When SrAuZn2Sn in I4mm is calculated with DFT-r2SCAN, the a is 4.482 Å, the c-axis length is 11.28 Å, the ρ is 7.831 g cm⁻³, the average nearest-neighbor distance is 2.804 Å and the minimum nearest-neighbour distance is 2.619 Å. When Sn on the Bi site (Sn_Bi) in Sc2PBi in P63/mmc (1 in 8) is calculated with DFT-r2SCAN, the a is 3.887 Å, the c-axis length is 13.75 Å, the ⟨d⟩ from the doped site to its 6 NNs is 3.013 Å and the atomic volume change ΔΩ/Ω0 is -0.608 %. When Pd2CuAs in Fm-3m is calculated with DFT-r2SCAN, the a is 6.126 Å. We ran DFT-r2SCAN on Ge on the Al site (Ge_Al) (next to 4 Al, 4 Nb and 4 Ti) in Ti3NbMoAl3 in P4mm (1 in 12) and found that its a is 3.832 Å, its c-axis length is 8.822 Å, its ⟨d⟩ from the doped site to its 12 NNs is 2.913 Å and its atomic volume change ΔΩ/Ω0 is -0.170 %. We ran DFT-r2SCAN on AuCoO2 in R-3m and found that its a is 2.883 Å and its c-axis length is 18.25 Å. When cubic scandium oxide in Ia-3 is calculated with DFT-PBEsol, the a is 9.788 Å. When it is measured, a = 9.85 Å (bixbyite). We ran DFT-r2SCAN on Rh2Pd in I4/mmm and found that its a is 2.714 Å and its c-axis length is 11.51 Å. We ran DFT-PBEsol on Ba on the La site (Ba_La) in La2AuIn8 in P4/mmm (1 in 8) and found that its a is 4.783 Å, its c-axis length is 12.27 Å, its ⟨d⟩ from the doped site to its 13 NNs is 3.408 Å and its atomic volume change ΔΩ/Ω0 is 0.978 %. We ran DFT-r2SCAN on V substituting for Ni in Ni3Si in Pm-3m (1 in 24) and found that its a is 3.480 Å, its ⟨d⟩ from the doped site to its 12 NNs is 2.490 Å and its atomic volume change ΔΩ/Ω0 is 1.372 %. We ran DFT-r2SCAN on Ag2HgSe2 in C2/m and found that its a is 6.471 Å, its unit-cell edge length b is 6.001 Å and its c-axis length is 6.735 Å. When Na substituting for Cr in C11b Cr2Al in I4/mmm (1 in 18) is calculated with DFT-r2SCAN, the a is 2.951 Å, the c-axis length is 8.714 Å, the ⟨d⟩ from the doped site to its 4 NNs is 2.555 Å and the atomic volume change ΔΩ/Ω0 is 2.460 %. We ran DFT-r2SCAN on As substituting for Sn in Ag2La4HgSn in Pmmm (1 in 4) and found that its a is 3.810 Å, its unit-cell edge length b is 7.692 Å, its c-axis length is 7.821 Å, its ⟨d⟩ from the doped site to its 14 NNs is 3.538 Å and its atomic volume change ΔΩ/Ω0 is -1.343 %. When NiAg11Sn4 in Pmm2 is calculated with DFT-r2SCAN, the a is 4.755 Å, the unit-cell edge length b is 5.882 Å and the c-axis length is 10.46 Å. We ran DFT-r2SCAN on Se on the P site (Se_P) (next to 1 B) in Al2BP2As in P3m1 (1 in 18) and found that its a is 3.709 Å, its c-axis length is 9.264 Å, its mean shortest interatomic distance from the doping site is 2.149 Å and its atomic volume change ΔΩ/Ω0 is 0.187 %. We ran DFT-PBEsol on Mn5FeGe3 in P63/mcm and found that its a is 7.131 Å and its c-axis length is 4.956 Å. We ran DFT-r2SCAN on Pt7NiSi8 in Pm and found that its a is 5.548 Å, its unit-cell edge length b is 3.571 Å and its c-axis length is 11.87 Å.